DFT results

With transition-state theory on r2SCAN+rVV10, we obtain for the reaction AlCl3 → AlCl2* + Cl* at a full inhibitor layer of (dimethylamino)trimethylsilane (bound by SiMe3(NMe2) → SiC5H14N* + ½ H2; 2.0 per nm²), less one molecule per cell, on bare tungsten(110) (1.48 nm² cell, gas at 10 Pa) (remark: not checked against measurements; the product can fall back, so it assumes a further step that takes 1 s; with estimated vibrations) a log10 of net reaction events per site per second at 150 °C, disregarding competing reactions of -0.7, a log10 of net reaction events per site per second at 250 °C, disregarding competing reactions of -0.5 and a log10 of net reaction events per site per second at 350 °C, disregarding competing reactions of -0.4.
Calculations on the reaction Ru(PhEt)(Et-chd) → Ru(PhEt)* + Et-chd* (Ru(PhEt)(Et-chd) = (1-ethyl-1,4-cyclohexadiene)(ethylbenzene)ruthenium) at a full inhibitor layer of butanethiol (bound by BuSH → C4H9S* + ½ H2; 5.7 per nm²), less one molecule per cell, on bare ruthenium(0001) (1.57 nm² cell, gas at 10 Pa) with transition-state theory on rev-vdW-DF2//r2SCAN+rVV10 (remark: not checked against measurements; from a constrained structure, not a true saddle; the final products' energy is unknown; with estimated vibrations) yield a log10 of net reaction events per site per second at 150 °C, disregarding competing reactions of -55.4, a log10 of net reaction events per site per second at 250 °C, disregarding competing reactions of -44.8 and a log10 of net reaction events per site per second at 350 °C, disregarding competing reactions of -37.6.
Calculations on the reaction O-[C3H9Si]* + Ru(EtCp)2 → O-Ru(EtCp)* + [C3H9Si]EtCp (Ru(EtCp)2 = bis(ethylcyclopentadienyl)ruthenium) at a full inhibitor layer of (dimethylamino)trimethylsilane (bound by SiMe3(NMe2) + H* → SiC3H9* + C2H7N; 3.4 per nm²) on amorphous InGaZnO4 with 6.9 OH per nm² (1.16 nm² cell, gas at 10 Pa) with transition-state theory on r2SCAN+rVV10 (remark: not checked against measurements; crowded by its periodic images; from a constrained structure, not a true saddle; one patch of a glass that a learned potential made; the final products' energy is unknown; the slab has a lower form; with estimated vibrations) yield a log10 of net reaction events per site per second at 150 °C, disregarding competing reactions of -68.1, a log10 of net reaction events per site per second at 250 °C, disregarding competing reactions of -55.4 and a log10 of net reaction events per site per second at 350 °C, disregarding competing reactions of -46.7.
With transition-state theory on optB88-vdW//r2SCAN+rVV10, we obtain for the reaction OH* + FC6H4NH2 → C6H5FN* + H2O on OH-terminated amorphous SiO2 (4.1 OH nm⁻²) (1.45 nm² cell, gas at 10 Pa) (remark: r2SCAN+rVV10 missed its lab check on sticking probabilities; one patch of a glass that a learned potential made; the slab has a lower form) a log10 of net reaction events per site per second at 150 °C, disregarding competing reactions of -6.5, a log10 of net reaction events per site per second at 250 °C, disregarding competing reactions of -4.8, a log10 of net reaction events per site per second at 350 °C, disregarding competing reactions of -4.2 and a log10 of net reaction events per site per second at 450 °C, disregarding competing reactions of -3.8.
With transition-state theory on optB88-vdW//r2SCAN+rVV10, we obtain for the reaction Ru(tmm)(CO)3 → Ru(tmm)(CO)2* + CO (Ru(tmm)(CO)3 = tricarbonyl(trimethylenemethane)ruthenium) at a full inhibitor layer of (dimethylamino)trimethylsilane (bound by SiMe3(NMe2) + H* → SiC3H9* + C2H7N; 2.5 per nm²), less one molecule per cell, on non-crystalline RuO2 skin on Ru(0001) carrying 3.8 OH groups per nm² (native oxide of ruthenium, modelled) (1.57 nm² cell, gas at 10 Pa) (remark: not checked against measurements; from a constrained structure, not a true saddle; its electronic state is in doubt; one patch of a glass that a learned potential made; the true top may be higher; with estimated vibrations) a log10 of net reaction events per site per second at 150 °C, disregarding competing reactions of -5.9, a log10 of net reaction events per site per second at 250 °C, disregarding competing reactions of -5.0 and a log10 of net reaction events per site per second at 350 °C, disregarding competing reactions of -4.4.
Calculations on the reaction [C6H6N]* + CoCp2 → C5H5* + [C6H6N]Co(C5H5) (CoCp2 = bis(cyclopentadienyl)cobalt) at a full inhibitor layer of aniline (bound by aniline → C6H6N* + ½ H2; 5.4 per nm²) on bare copper(111) (1.48 nm² cell, gas at 10 Pa) with transition-state theory on r2SCAN+rVV10 (remark: not checked against measurements; a surface atom is drawn up, over an unknown barrier; an inhibitor lifts off the surface, over an unknown barrier; from a constrained structure, not a true saddle; the final products' energy is unknown; with estimated vibrations) yield a log10 of net reaction events per site per second at 150 °C, disregarding competing reactions of -29.8, a log10 of net reaction events per site per second at 250 °C, disregarding competing reactions of -24.4 and a log10 of net reaction events per site per second at 350 °C, disregarding competing reactions of -20.6.
With transition-state theory on r2SCAN+rVV10, we obtain for the reaction Ru(tmm)(CO)3 → Ru(tmm)(CO)2* + CO (Ru(tmm)(CO)3 = tricarbonyl(trimethylenemethane)ruthenium) at a full inhibitor layer of acetic acid (bound by AcOH + OH* → C2H3O2* + H2O; 4.1 per nm²), less one molecule per cell, on OH-terminated amorphous TiO2 (4.1 OH nm⁻²) (1.46 nm² cell, gas at 10 Pa) (remark: not checked against measurements; from a constrained structure, not a true saddle; one patch of a glass that a learned potential made; with estimated vibrations) a log10 of net reaction events per site per second at 150 °C, disregarding competing reactions of -12.7, a log10 of net reaction events per site per second at 250 °C, disregarding competing reactions of -10.5 and a log10 of net reaction events per site per second at 350 °C, disregarding competing reactions of -8.9.
Calculations on the reaction [Cl]* + Ru(EtCp)2 → EtCp* + [Cl]Ru(EtCp) (Ru(EtCp)2 = bis(ethylcyclopentadienyl)ruthenium) at a full inhibitor layer of chlorotrimethylsilane (bound by SiMe3Cl → SiC3H9* + Cl*; 2.2 per nm²) on bare TiN(100) (1.78 nm² cell, gas at 10 Pa) with transition-state theory on r2SCAN+rVV10 (remark: not checked against measurements; from a constrained structure, not a true saddle; the reference layer relaxed to a lower form; with estimated vibrations) yield a log10 of net reaction events per site per second at 150 °C, disregarding competing reactions of -43.5, a log10 of net reaction events per site per second at 250 °C, disregarding competing reactions of -34.7 and a log10 of net reaction events per site per second at 350 °C, disregarding competing reactions of -28.7.